First-principles data

Calculations on near-interfacial V_O defect with one F atom added, a-Al2O3 on a-SiO2 (at a depth of 0.6 Å in amorphous Al2O3 from interface 1) with HSE06 (remark: one site in one model; includes a wider rearrangement of the stack; an unsure charge correction; not checked against measurements) yield an E_bind of F (isolated-atom reference, positive = stable against loss of the atom), same charge +1 with and without the atom of 7.51 eV and a dissociation energy for release of a free F atom, EF at midgap of a-Al2O3 of 6.82 eV. Calculations on N substituting for O, with F added, near the a-Al2O3/a-InGaZnO4 interface (at a depth of 2.5 Å in amorphous InGaZnO4 from interface 1) with HISS (remark: one site in one model; includes a wider rearrangement of the stack; an unsure charge correction; not checked against measurements) yield an E_bind of F (isolated-atom reference, positive = stable against loss of the atom), same charge -1 with and without the atom of 3.30 eV and an Eb(F) at EF = EC of a-InGaZnO4 (vs. free F atom, Eb > 0 means bound) of 4.76 eV. With r2SCAN, we obtain for a Si DB (back bonds: 2 Si, 1 O) + F near the HfO2/Si(001) interface (0.5 Å below the upper HfO2/Si(001) interface (interface 1), in the Si) (remark: one site in one model; the site was built around H, so may be tight; a lower structure may be missing; not checked against measurements) an E_bind of F (isolated-atom reference, positive = stable against loss of the atom), same charge 0 with and without the atom of 6.25 eV, a fluorine binding energy referenced to the free atom for a Fermi level at the silicon valence band edge (positive when bound) of 6.25 eV, a binding energy Eb with respect to a free F atom (EF at Si mid-gap, Eb > 0 if bound) of 6.25 eV and a fluorine binding energy referenced to the free atom for a Fermi level at the silicon conduction band edge (positive when bound) of 6.25 eV. Calculations on near-interfacial V_O defect with one F atom added, a-SiO2 on a-InGaZnO4 (at a depth of 3.3 Å in amorphous InGaZnO4 from interface 1) with r2SCAN (remark: one site in one model; includes a wider rearrangement of the stack; a lower structure may be missing; not checked against measurements) yield an energy gain on capture of a free F atom (positive if bound), Fermi level at the a-InGaZnO4 valence band maximum of 3.36 eV, a dissociation energy for release of a free F atom, EF at midgap of a-InGaZnO4 of 4.12 eV and an Eb(F) at EF = EC of a-InGaZnO4 (vs. free F atom, Eb > 0 means bound) of 4.87 eV. Calculations on near-interfacial V_O defect with one F atom added, a-HfO2 on a-InGa3Zn2O8 (at a depth of 2.5 Å in amorphous InGa3Zn2O8 from interface 1) with r2SCAN (remark: one site in one model; includes a wider rearrangement of the stack; a lower structure may be missing; not checked against measurements) yield an energy gain on capture of a free F atom (positive if bound), Fermi level at the a-InGa3Zn2O8 valence band maximum of 3.34 eV, a dissociation energy for release of a free F atom, EF at midgap of a-InGa3Zn2O8 of 4.19 eV and an Eb(F) at EF = EC of a-InGa3Zn2O8 (vs. free F atom, Eb > 0 means bound) of 5.04 eV. Calculations on a Ga dangling bond (backed by three N) with added F near the interface of Al2O3 on Al0.25Ga0.75N(0001) (0.8 Å into the Al0.25Ga0.75N from its (0001) gallium-face interface with Al2O3 (interface 1)) with HSE06 (remark: one site in one model; the site was built around H, so may be tight; a lower structure may be missing; the passivant also bonds to other atoms; not checked against measurements) yield an E_bind of F (isolated-atom reference, positive = stable against loss of the atom), same charge 0 with and without the atom of 5.46 eV, an energy released on binding a free F atom when EF lies at the top of the Al0.25Ga0.75N valence band of 2.46 eV, an energy released on binding a free F atom with the Fermi level in the middle of the Al0.25Ga0.75N band gap of 4.32 eV and an E_bind(F) (isolated-atom reference, exothermic positive, EF = E_CBM of Al0.25Ga0.75N) of 5.16 eV. Calculations on near-interfacial V_O defect with one F atom added, a-Al2O3 on a-InGaZn4O7 (at a depth of 0.2 Å in amorphous InGaZn4O7 from interface 2) with r2SCAN (remark: one site in one model; includes a wider rearrangement of the stack; not checked against measurements) yield an E_bind of F (isolated-atom reference, positive = stable against loss of the atom), same charge +1 with and without the atom of 6.39 eV. Calculations on near-interfacial V_O defect with one F atom added, a-HfO2 on a-In2O3 (at a depth of 5.4 Å in amorphous HfO2 from interface 1) with HSE06 (remark: one site in one model; a nearby site is lower; a lower state of another sort isn't counted; a lower structure may be missing; not checked against measurements) yield an energy gain on capture of a free F atom (positive if bound), Fermi level at the a-In2O3 valence band maximum of 3.48 eV, a dissociation energy for release of a free F atom, EF at midgap of a-In2O3 of 4.50 eV and an Eb(F) at EF = EC of a-In2O3 (vs. free F atom, Eb > 0 means bound) of 5.52 eV. With HSE06, we obtain for near-interfacial V_O defect with one F atom added, a-HfO2 on a-In3GaZn2O8 (at a depth of 5.1 Å in amorphous HfO2 from interface 1) (remark: one site in one model; the defect moves or rebonds away from this site; a lower structure may be missing; not checked against measurements) an energy gain on capture of a free F atom (positive if bound), Fermi level at the a-In3GaZn2O8 valence band maximum of 3.13 eV, a dissociation energy for release of a free F atom, EF at midgap of a-In3GaZn2O8 of 4.27 eV and an Eb(F) at EF = EC of a-In3GaZn2O8 (vs. free F atom, Eb > 0 means bound) of 5.40 eV. With r2SCAN, we obtain for a Si dangling bond (backed by three Si) with added F near the interface of Si2N2O on Si(001) (1.0 Å into the Si from interface 2) (remark: one site in one model; the site was built around H, so may be tight; a lower structure may be missing; not checked against measurements) an E_bind of F (isolated-atom reference, positive = stable against loss of the atom), same charge 0 with and without the atom of 5.51 eV, a fluorine binding energy referenced to the free atom for a Fermi level at the silicon valence band edge (positive when bound) of 5.51 eV, a binding energy Eb with respect to a free F atom (EF at Si mid-gap, Eb > 0 if bound) of 5.51 eV and a fluorine binding energy referenced to the free atom for a Fermi level at the silicon conduction band edge (positive when bound) of 5.42 eV. With HSE06, we obtain for a •C≡Si3 center with F added close to the SiO2/4H-SiC{0001} interface of model 3 (interface 2 (SiO2 on the carbon face, (000-1), of 4H-SiC), 0.9 Å into the 4H-SiC) (remark: one site in one model; the site was built around H, so may be tight; a lower structure may be missing; not checked against measurements) an E_bind of F (isolated-atom reference, positive = stable against loss of the atom), same charge 0 with and without the atom of 3.86 eV, a F binding energy Eb (vs. free atom, positive = bound, EF at the 4H-SiC VBM) of 3.86 eV and an E_bind(F) (isolated-atom reference, exothermic positive, EF at midgap of 4H-SiC) of 3.86 eV. Calculations on an O vacancy with added F near the interface of amorphous HfO2 on amorphous InGaZn4O7 (0.9 Å into the amorphous InGaZn4O7 from interface 2) with r2SCAN (remark: one site in one model; not checked against measurements) yield an E_bind of F (isolated-atom reference, positive = stable against loss of the atom), same charge +1 with and without the atom of 5.93 eV, a dissociation energy for release of a free F atom, EF at midgap of a-InGaZn4O7 of 5.93 eV and an Eb(F) at EF = EC of a-InGaZn4O7 (vs. free F atom, Eb > 0 means bound) of 5.49 eV. Calculations on an As dangling bond (backed by one As, one Ga and one In) with added F near the interface of Al2O3 on As-terminated In0.5Ga0.5As(001) (1.3 Å into the In0.5Ga0.5As from interface 2, the lower As-terminated (001) face of In0.5Ga0.5As against Al2O3) with r2SCAN (remark: one site in one model; the site was built around H, so may be tight; a lower structure may be missing; the passivant doesn't stay bonded at the defect; the defect moves or rebonds away from this site; not checked against measurements) yield an E_bind of F (isolated-atom reference, positive = stable against loss of the atom), same charge -1 with and without the atom of 4.32 eV, an energy released on binding a free F atom when EF lies at the top of the In0.5Ga0.5As valence band of 4.32 eV, an energy released on binding a free F atom with the Fermi level in the middle of the In0.5Ga0.5As band gap of 4.37 eV and an E_bind(F) (isolated-atom reference, exothermic positive, EF = E_CBM of In0.5Ga0.5As) of 4.46 eV. Calculations on an O vacancy with added F near the interface of amorphous Al2O3 on amorphous In3GaZn2O8 (2.2 Å into the amorphous Al2O3 from interface 1) with HISS (remark: one site in one model; a nearby site is lower; a lower state of another sort isn't counted; a lower structure may be missing; not checked against measurements) yield an energy gain on capture of a free F atom (positive if bound), Fermi level at the a-In3GaZn2O8 valence band maximum of 2.99 eV, a dissociation energy for release of a free F atom, EF at midgap of a-In3GaZn2O8 of 4.59 eV and an Eb(F) at EF = EC of a-In3GaZn2O8 (vs. free F atom, Eb > 0 means bound) of 6.18 eV. With HISS, we obtain for a regular Si-Si bond with added F near the interface of nitrided SiO2 on Si(001) (1.2 Å deep in Si, measured from interface 1) (remark: one site in one model; the defect moves or rebonds away from this site; not checked against measurements) an E_bind of F (isolated-atom reference, positive = stable against loss of the atom), same charge 0 with and without the atom of 3.93 eV. With HSE06, we obtain for a Ga dangling bond (backed by three N) with added F near the interface of Al2SiO5 on GaN(0001) (0.8 Å into the GaN from its (0001) gallium-face interface with Al2SiO5 (interface 1)) (remark: one site in one model; the site was built around H, so may be tight; a lower structure may be missing; the passivant also bonds to other atoms; not checked against measurements) an E_bind of F (isolated-atom reference, positive = stable against loss of the atom), same charge 0 with and without the atom of 5.34 eV, an energy released on binding a free F atom when EF lies at the top of the GaN valence band of 2.42 eV, an energy released on binding a free F atom with the Fermi level in the middle of the GaN band gap of 4.03 eV and an E_bind(F) (isolated-atom reference, exothermic positive, EF = E_CBM of GaN) of 5.34 eV. With HSE06, we obtain for a Ge dangling bond (backed by two Si and one Ge) with added F near the interface of SiO2 on relaxed Si0.25Ge0.75(001) (within Si0.25Ge0.75, 0.9 Å from interface no. 1) (remark: one site in one model; the site was built around H, so may be tight; a lower structure may be missing; not checked against measurements) an E_bind of F (isolated-atom reference, positive = stable against loss of the atom), same charge 0 with and without the atom of 4.85 eV, an energy released on binding a free F atom when EF lies at the top of the Si0.25Ge0.75 valence band of 4.85 eV, an energy released on binding a free F atom with the Fermi level in the middle of the Si0.25Ge0.75 band gap of 4.66 eV and an E_bind(F) (isolated-atom reference, exothermic positive, EF = E_CBM of Si0.25Ge0.75) of 4.24 eV. With r2SCAN, we obtain for Ge_db + F (site back-bonded to three Ge) near the interface of a SiO2 film on a Ge(001) substrate (0.7 Å deep in Ge, measured from interface 1) (remark: one site in one model; the site was built around H, so may be tight; a lower structure may be missing; not checked against measurements) an E_bind of F (isolated-atom reference, positive = stable against loss of the atom), same charge 0 with and without the atom of 4.70 eV, a fluorine binding energy referenced to the free atom for a Fermi level at the germanium valence band edge (positive when bound) of 4.44 eV, a binding energy Eb with respect to a free F atom (EF at Ge mid-gap, Eb > 0 if bound) of 4.31 eV and a fluorine binding energy referenced to the free atom for a Fermi level at the germanium conduction band edge (positive when bound) of 4.18 eV. With HSE06, we obtain for the oxygen vacancy complexed with fluorine in the vicinity of the interface of amorphous Al2O3 with bixbyite-type In2O3(001) (at a depth of 0.1 Å in amorphous Al2O3 from interface 1) (remark: one site in one model; includes a wider rearrangement of the stack; not checked against measurements) an E_bind of F (isolated-atom reference, positive = stable against loss of the atom), same charge +1 with and without the atom of 5.49 eV. With r2SCAN+rVV10, we obtain for a Se vacancy with added F near the interface of amorphous HfO2 on monolayer WSe2 (located in the single layer of WSe2, 1.6 Å off interface #1) (remark: one site in one model; includes a wider rearrangement of the stack; its depth differs with its charge; not checked against measurements) an E_bind of F (isolated-atom reference, positive = stable against loss of the atom), same charge -1 with and without the atom of 5.84 eV, a binding energy (positive if bound) relative to a free F atom (Fermi level at mid-gap of monolayer WSe2) of 5.57 eV and a binding energy (positive if bound) relative to a free F atom (Fermi level at the CBM of monolayer WSe2) of 5.84 eV. With HSE06, we obtain for an N vacancy with added F near the interface of Al2O3 on GaN(0001) (1.5 Å into the GaN from its (0001) gallium-face interface with Al2O3 (interface 1)) (remark: one site in one model; the defect moves or rebonds away from this site; includes a wider rearrangement of the stack; not checked against measurements) an E_bind of F (isolated-atom reference, positive = stable against loss of the atom), same charge +2 with and without the atom of 4.51 eV, an E_bind of F (isolated-atom reference, positive = stable against loss of the atom), same charge +1 with and without the atom of 2.83 eV, an energy released on binding a free F atom when EF lies at the top of the GaN valence band of 2.46 eV, an energy released on binding a free F atom with the Fermi level in the middle of the GaN band gap of 3.82 eV and an E_bind(F) (isolated-atom reference, exothermic positive, EF = E_CBM of GaN) of 4.22 eV. Calculations on an N dangling bond (backed by two Si) with added F near the interface of Si4O5N2 on Si(001) (4.5 Å into the amorphous Si4O5N2 from interface 2) with HISS (remark: one site in one model; the site was built around H, so may be tight; a lower structure may be missing; not checked against measurements) yield an E_bind of F (isolated-atom reference, positive = stable against loss of the atom), same charge 0 with and without the atom of 2.76 eV, a fluorine binding energy referenced to the free atom for a Fermi level at the silicon valence band edge (positive when bound) of 2.71 eV, a binding energy Eb with respect to a free F atom (EF at Si mid-gap, Eb > 0 if bound) of 2.01 eV and a fluorine binding energy referenced to the free atom for a Fermi level at the silicon conduction band edge (positive when bound) of 1.30 eV. Calculations on near-interfacial V_O defect with one F atom added, a-HfO2 on a-SiO2 (at a depth of 0.3 Å in amorphous HfO2 from interface 1) with HSE06 (remark: one site in one model; not checked against measurements) yield an E_bind of F (isolated-atom reference, positive = stable against loss of the atom), same charge 0 with and without the atom of 4.28 eV and an Eb(F) at EF = EC of a-HfO2 (vs. free F atom, Eb > 0 means bound) of 7.39 eV. With HISS, we obtain for an N vacancy with added F near the interface of pseudomorphic Al0.25Ga0.75N on GaN(0001) (1.6 Å into the GaN from its (0001) gallium-face interface with Al0.25Ga0.75N (interface 1)) (remark: one site in one model; not checked against measurements) an E_bind of F (isolated-atom reference, positive = stable against loss of the atom), same charge +2 with and without the atom of 6.50 eV, an E_bind of F (isolated-atom reference, positive = stable against loss of the atom), same charge +1 with and without the atom of 3.97 eV, an E_bind of F (isolated-atom reference, positive = stable against loss of the atom), same charge 0 with and without the atom of 4.62 eV, an energy released on binding a free F atom when EF lies at the top of the GaN valence band of 5.58 eV, an energy released on binding a free F atom with the Fermi level in the middle of the GaN band gap of 5.32 eV and an E_bind(F) (isolated-atom reference, exothermic positive, EF = E_CBM of GaN) of 4.22 eV.